First-principles data

DFT-PBEsol predicts that ZrNb2MoB4 (C2/m) has a density of states within about 0.4 eV of the Fermi level of 0.257 states/eV per atom. HISS gives MgLa$_{2}$InN (magnesium lanthanum indium nitride) (#123) a density of states within about 0.4 eV of the Fermi level of 0.207 states/eV per atom. DFT-PBEsol predicts that a neutral missing sulfur atom in Sc$_{8}$CN$_{3}$S$_{3}$ (#166) (30-atom cell) has a density of states within about 0.4 eV of the Fermi level of 0.427 states/eV per atom. DFT-PBEsol gives a neutral missing iron atom (next to 2 Co, 2 Fe, 6 Ni and 2 Pt) in Fe-Co-Pt-Ni compound Fe$_{3}$CoPtNi$_{3}$ (#69) (32-atom cell) a density of states within about 0.4 eV of the Fermi level of 0.968 states/eV per atom, a spin polarisation near the Fermi level of -41.30 %, a net spin moment of the cell of 45.06 μB and a largest spin moment on one atom of 2.794 μB. DFT (r2SCAN) gives a neutral Pd vacancy (next to 12 Pd) in Pd5Si (Cmcm) (36-atom cell) a density of states within about 0.4 eV of the Fermi level of 0.639 states/eV per atom. r2SCAN+SOC gives a neutral missing yttrium atom (next to 3 Sc and 9 Y) in Y-Sc compound Y$_{3}$Sc$_{2}$ (#166) (35-atom cell) a density of states within about 0.4 eV of the Fermi level of 1.655 states/eV per atom. DFT-PBEsol gives Mg3Cu2Zn2P4 (P-3m1) a density of states within about 0.4 eV of the Fermi level of 0.076 states/eV per atom. DFT-PBEsol gives bismuth on the titanium site in Ti-Rh compound TiRh$_{3}$ (#221) (1 in 8) a density of states within about 0.4 eV of the Fermi level of 0.860 states/eV per atom. hybrid DFT (HSE06) gives Cl substituting for B (site 2 of 2) in beta-MoB2 (R-3m) (1 in 16) a density of states within about 0.4 eV of the Fermi level of 0.210 states/eV per atom. r2SCAN+SOC predicts that silicon on the carbon site in Nb$_{2}$CN (#187) (1 in 8) has a density of states within about 0.4 eV of the Fermi level of 0.391 states/eV per atom. hybrid DFT (HSE06) predicts that neutral interstitial hydrogen in Hf$_{3}$Zr$_{4}$N$_{7}$ (hafnium zirconium nitride) (#12) (42-atom cell) has a density of states within about 0.4 eV of the Fermi level of 0.266 states/eV per atom. DFT-PBEsol gives a neutral Au vacancy in Au4In (C2/m) (30-atom cell) a density of states within about 0.4 eV of the Fermi level of 0.309 states/eV per atom. rMS-RPBEl gives cerium on the barium site in cubic perovskite BaMoO$_{3}$ (12.5% Ce) a density of states within about 0.4 eV of the Fermi level of 0.624 states/eV per atom. hybrid DFT (HSE06) predicts that a neutral aluminum antisite on the copper site (next to 4 Al, 6 Cu and 2 Ni) in Ni-Cu-Al compound NiCu$_{5}$Al$_{2}$ (#123) (32-atom cell) has a density of states within about 0.4 eV of the Fermi level of 0.244 states/eV per atom. DFT (r2SCAN) predicts that phosphorus on the nitrogen site in Hf$_{3}$Zr$_{2}$C$_{4}$N (#166) (1 in 4) has a density of states within about 0.4 eV of the Fermi level of 0.161 states/eV per atom. optB86b-vdW gives cadmium on the aluminum site in Pt-Pd-Al compound Pt$_{4}$Pd$_{3}$Al (#12) (1 in 4) a density of states within about 0.4 eV of the Fermi level of 1.028 states/eV per atom. DFT-PBEsol gives silver on the gold site in SrAuP (strontium gold phosphide) (#187) (25% Ag) a density of states within about 0.4 eV of the Fermi level of 0.239 states/eV per atom. hybrid DFT (HSE06) gives a neutral missing germanium atom in La$_{6}$SnGe (lanthanum tin germanide) (#123) (32-atom cell) a density of states within about 0.4 eV of the Fermi level of 1.010 states/eV per atom. rMS-RPBEl predicts that Hf$_{6}$GaSb$_{2}$ (hafnium gallium antimonide) (#189) has a density of states within about 0.4 eV of the Fermi level of 0.390 states/eV per atom. r2SCAN+SOC predicts that TaMo$_{4}$S$_{10}$ (tantalum molybdenum sulfide) (#8) has a density of states within about 0.4 eV of the Fermi level of 0.205 states/eV per atom. DFT-PBEsol gives Sn$_{3}$Ge$_{8}$Si (#25) a density of states within about 0.4 eV of the Fermi level of 0.096 states/eV per atom. hybrid DFT (HSE06) gives a neutral missing silver atom (next to 8 Ag, 1 Mg and 3 Y) in Mg-Y-Ag compound MgYAg$_{6}$ (#12) (32-atom cell) a density of states within about 0.4 eV of the Fermi level of 0.342 states/eV per atom. r2SCAN+D3(BJ)-ATM gives Ti$_{2}$ZnO (titanium zinc oxide) (#11) a density of states within about 0.4 eV of the Fermi level of 0.638 states/eV per atom. DFT (LDA) gives Ta$_{2}$Nb$_{2}$SeS$_{11}$ (#6) a density of states within about 0.4 eV of the Fermi level of 0.199 states/eV per atom. SG4 gives Sc4SbTe2S2 (C2/m) a density of states within about 0.4 eV of the Fermi level of 0.344 states/eV per atom. r2SCAN+D3(BJ) predicts that yttrium on the thorium site in C15 ThOs$_{2}$ (12.5% Y) has a density of states within about 0.4 eV of the Fermi level of 0.862 states/eV per atom. DFT (r2SCAN) gives ruthenium on the iridium site (site 2 of 3) in La$_{2}$Ir$_{5}$B$_{4}$ (lanthanum iridium boride) (#69) (1 in 15) a density of states within about 0.4 eV of the Fermi level of 0.223 states/eV per atom. hybrid DFT (HSE06) gives neutral interstitial tin in Rh-Zn-Sn compound Rh$_{2}$ZnSn$_{4}$ (#166) (28-atom cell) a density of states within about 0.4 eV of the Fermi level of 0.323 states/eV per atom. PBEsol+D3 gives the Sr-Ga compound SrGa$_{6}$ (#123) a density of states within about 0.4 eV of the Fermi level of 0.306 states/eV per atom. AM05 predicts that yttrium on the lanthanum site (site 2 of 2) in La$_{6}$PSb$_{5}$ (#12) (1 in 18) has a density of states within about 0.4 eV of the Fermi level of 0.218 states/eV per atom. HSE12s predicts that the Sr-Au-Ga-Bi compound Sr$_{2}$Au$_{3}$Ga$_{4}$Bi (#115) has a density of states within about 0.4 eV of the Fermi level of 0.330 states/eV per atom. As measured, La2CoO4 (Cmce) has an ordered moment of 2.9 μB (for Co). BEEF-vdW predicts that orthorhombic La$_{2}$CoO$_{4}$ has a density of states within about 0.4 eV of the Fermi level of 0.353 states/eV per atom, a spin polarisation near the Fermi level of -57.97 % and a largest spin moment on one atom of 1.627 μB.